Simulation summary

Q: What does rev-vdW-DF2 give for the band of the antisymmetric deformation of CH3 bonded to N (4 modes per cell) at the reacting site before the step SiMe3* → SiMe2* + Me* (earlier: SiMe3(NMe2) dissociates at its bond to NMe2) on Al(111) (clean) (1.1 nm² surface cell) (remark: not checked against measurements)?
A: The integrated IR absorption intensity per cell, polarised along the surface normal is 4.6 km/mol.

Q: What does r2SCAN+rVV10 give for the band of the bend of OH bonded to Si (mixed with the bend of OH bonded to Hf and Si; one mode per cell) at the reacting site after the step Hf-O-H* + Ti(OMe)4 → Hf-O-Ti(OMe)3* + MeOH (earlier: HfCl4 binds at O-H and loses Cl as HCl, then H2O replaces the grafted group's Cl with OH, releasing HCl (three times)) on hydroxylated α-cristobalite SiO2(101) (single silanols, 4.9 OH/nm²) (1.6 nm² surface cell) (remark: not checked against measurements; the product may have lower forms)?
A: The integrated IR absorption intensity per cell, polarised along the surface normal is 130 km/mol.

Task: estimate the PBEsol result for the band of the wag of NH2 bonded to Al (mixed with the rock of NH2 bonded to Al; Al-N stretch of NH2 bonded to Al; the highest in wavenumber of 4 such; one mode per cell) on NH2/NH3-terminated AlN(0001) (3:1 ratio, all surface Al atoms capped) (1.0 nm² surface cell) (remark: not checked against measurements; the slab has an unscreened polarization field; rough, from few k-points).
Answer: infrared intensity per cell, sum of the two in-plane polarizations 0.0 km/mol

Task: estimate the PBEsol result for the band of the O-H stretch of hydrogen-bonded OH bonded to two Zn (one mode per cell) at the reacting site before the step O-H* + O-AlMe2* → (O)2AlMe* + CH4 (earlier: AlMe3 monomer binds at O-H and loses Me as CH4) on a-InGaZnO4 (6.9 OH/nm²) (1.2 nm² surface cell) (remark: not checked against measurements; one small patch, and a learned potential made the glass).
Answer: integrated IR absorption intensity per cell, polarised along the surface normal 23 km/mol

Task: estimate the PBEsol result for the band of the antisymmetric C-H stretch of CH3 bonded to Si (6 modes per cell) at the reacting site after the step SiMe3(NMe2) → SiMe3* + NMe2* on O/Mo(110) (2×1), 0.5 ML in threefold hollow sites (1.1 nm² surface cell) (remark: not checked against measurements; the product may have lower forms).
Answer: integrated IR absorption intensity per cell, polarised along the surface normal 7.1 km/mol

Q: What does rev-vdW-DF2 give for the band of the umbrella of CH3 bonded to N (mixed with the antisymmetric deformation of CH3 bonded to N; 6 modes per cell) at the reacting site after the step Ge-H* + Hf(NMe2)4 → Ge-Hf(NMe2)3* + HNMe2 on Ge(111):H with one H on every atop site (1.2 nm² surface cell) (remark: not checked against measurements; the product may have lower forms)?
A: The integrated IR absorption intensity per cell, polarised along the surface normal is 7.1 km/mol.

Q: What does r2SCAN+rVV10 give for the band of the Hf-O stretch of OH bonded to two Hf (mixed with the bend of OH bonded to two Hf; antisymmetric Hf-O stretch of O bonded to four Hf; the lower in wavenumber of 2 such; one mode per cell) at the reacting site before the step O-H* + O-Hf(OH)3* → (O)2Hf(OH)2* + H2O (earlier: HfCl4 binds at O-H and loses Cl as HCl, then H2O replaces the grafted group's Cl with OH, releasing HCl (three times)) on hydroxylated (-111) surface of monoclinic HfO2 with 2.3 terminal OH/nm² and 2.3 bridging OH/nm² (1.3 nm² surface cell) (remark: not checked against measurements; less sure, as it couples to atoms that were held)?
A: The integrated IR absorption intensity per cell, polarised along the surface normal is 2.0 km/mol.

Q: What does PBEsol give for the band of the antisymmetric In-C stretch of CH3 bonded to In (one mode per cell) at the reacting site after the step InMe3 → InMe2* + Me* on Ru(0001) (clean) (1.0 nm² surface cell) (remark: not checked against measurements; the product may have lower forms)?
A: The integrated IR absorption intensity per cell, polarised along the surface normal is 0.3 km/mol.